Calculated properties

trigonal Mg<sub>2</sub>Al<sub>2</sub>S<sub>2</sub>Se<sub>3</sub> in P-3m1, No. 164, -3% uniaxial strain along [1-100] by HSE06+D3 → min. optical phonon freq. at Γ (imag. as negative) 35.55 cm⁻¹